First-principles data

| formula | space group | functional | theoretical smallest direct gap [eV] |
|---|---|---|---|
| CdPbCs₂Br₆ | P4/mmm, #123 | WC | 1.895 |
| ZnMg₃Si₂O₈ | R-3m, #166 | r2SCAN meta-GGA | 4.262 |